Calculated properties

Compound & Space group & System & Functional & Remark & Result \\
\hline
RbCuO₂(100) surface & Cmcm, orthorhombic & 9.7 Å thick film & HISS & - & calculated minimum vertical band gap 3.742 eV \\
Mg3YCu3 & - & (0001) film, about 9 Å thick (on the ordered crystal's own axes), with Zn for the outermost Mg & HSE06 & - & DOS near E_F (about ±0.2 eV) 0.332 states/eV per atom \\
CaAgCuSi₂ & I-4m2, tetragonal & - & PBEsol & - & bulk modulus B 96 GPa \\
wattersite (CrHg₅O₆) & - & neutral point defect V_Hg (site 2 of 3), supercell size: 24 atoms & DD-RSH-CAM & - & calculated largest E_g near the Fermi energy 1.995 eV; calculated HOMO-LUMO energy gap ΔE_HL 1.995 eV \\
KRb₂TiCl₆ & R-3, rhombohedral & - & r2SCAN & doubtful & CBM effective mass 5.09 m0 \\
TaW₄Ge₂Si₈ & I4/mmm, tetragonal & point defect As_Ge, As doping level: 25% & r2SCAN & - & lattice parameter a 3.244 angstrom; cell length c 39.74 angstrom; average distance from the dopant site to its 10 nearest neighbors 2.705 angstrom; per-atom volume change ΔV/V_0 0.123 % \\
SnGeSe3 & P-31m & sheet, 2 layers & LDA & - & work function Φ 5.3 eV \\
CaAl₂O₄ & P2₁/m, monoclinic & point defect H_O (site 3 of 4), H doping level: 6.25% & TPSS & - & net spin magnetization integrated over the cell 1 Bohr magnetons; max. atomic spin moment m_s 0.093 Bohr magnetons \\
TaW₂Mo₄ & I4mm, tetragonal & - & r2SCAN & - & DOS near E_F (about ±0.4 eV) 0.434 states/eV per atom \\
NiCuAl₄ & P-3m1, trigonal & - & PBEsol & - & DOS near E_F (about ±0.4 eV) 0.394 states/eV per atom \\
Ca4PbO5 & I4 & - & PBEsol & - & calculated electronic band gap 2.4 eV \\
ordered Cs₀.₅Rb₁.₅LiSb & Pm, monoclinic & - & PBE0 & - & median energy of optical transitions 4.044 eV \\
Co & Fm-3m, cubic & point defect Hf_Co, Hf doping level: 12.5% & v2-sregTM & - & DOS near E_F (about ±0.4 eV) 0.775 states/eV per atom; spin polarisation near the Fermi level -66.57 %; net spin magnetization integrated over the cell 10.26 Bohr magnetons; max. atomic spin moment m_s 1.953 Bohr magnetons \\
SrAg₂GeS₄(001) surface & I222, orthorhombic & 11.4 Å thick film & PBEsol & - & IP 5.0 eV \\
CsKO(001) surface & C2/m, monoclinic & 13.5 Å thick film & PBEsol & - & E_vac − E_CBM 1.3 eV \\
GaAl2NP2 & Imm2 & - & r2SCAN & - & mean atomic volume 17 A^3/atom \\
Pt₅Cu₇ & C2/m, monoclinic & neutral point defect V_Pt (site 2 of 3), Pt-rich case, periodic cell with 36 atoms & r2SCAN & - & E_form 1.5 eV \\
Cs₆Ag₃AuI₂ & C2, monoclinic & - & mTASK & - & calculated electronic band gap 3.8 eV \\
ordered InP₀.₅Sb₀.₅ & I-42d, tetragonal & - & PET-OMat-S (machine-learned potential) & - & elastic stiffness c44 34.12 GPa; ν_VRH 0.274; Vickers hardness predicted by an empirical model 3.704 GPa; polycrystalline longitudinal sound velocity 3.925 km/s; transverse sound velocity v_t of the polycrystalline aggregate 2.191 km/s; Debye temperature Θ_D from the average sound velocity 231.0 K \\
Sc₄Ir₃ & R-3m, rhombohedral & point defect La_Sc (7-fold site), substitution level 1/16 & HSE06 & - & substitution energy E_sub 1.3 eV \\
Ba₂YS₃(11-20) surface & P-3m1, trigonal & 12.5 Å thick film & PBEsol & - & surface formation energy 0.8 J/m2 \\
In₂TiFCl₄ & P4/mmm, tetragonal & - & PBEsol & - & DOS near E_F (about ±0.4 eV) 0.379 states/eV per atom; spin polarisation near the Fermi level 97.78 %; max. atomic spin moment m_s 0.873 Bohr magnetons \\
HfN & - & (11-20) film, about 8 Å thick, with Zr for the outermost Hf & HSE06 & - & work function Φ 3.3 eV \\
TaS₂ & R-3m, rhombohedral & point defect Ga_Ta, substitution level 1/8 & LDA & - & DOS near E_F (about ±0.4 eV) 0.426 states/eV per atom \\
Ca₂Cr₂O₅ & Cm, monoclinic & - & r2SCAN+rVV10 & not the ground state & max. atomic spin moment m_s 2.504 Bohr magnetons \\
GeTe₂(110) surface & I-42d, tetragonal & 16.4 Å thick film & HSEsol+SOC & - & IP 5.1 eV \\
Ba₂AuGa₃Ge₄ & P-4m2, tetragonal & neutral point defect V_Ga (5-fold site), supercell size: 40 atoms & r2SCAN & - & DOS near E_F (about ±0.4 eV) 0.331 states/eV per atom \\
La₄Pt₃Zn & Pmm2, orthorhombic & neutral point defect V_Pt (site 1 of 3), supercell size: 32 atoms & r2SCAN & - & mean radial displacement of the defect's first coordination shell (positive outward) 0.046 angstrom; maximum host-atom displacement Δr_max 0.107 angstrom \\
Cs2PoCl2Br4 & I4/mmm & - & HSE06 & - & mean atomic volume 39 A^3/atom \\
NiGeO₃(0001) surface & R-3, rhombohedral & 18.2 Å thick film & r2SCAN+rVV10 & - & max. atomic spin moment m_s 1.682 Bohr magnetons \\
Pb₇SSe₂Te₄ & P1, triclinic & neutral point defect Pbᵢ, relative to the pure elements, supercell of 28 atoms & LDA & doubtful: it includes the strain energy of another functional's geometry & E_form 1.8 eV \\
Ruddlesden-Popper Ba2SnO4 & I4/mmm & (100) surface, 6.2 Å film & MS1 & - & E_vac − E_CBM 1.8 eV \\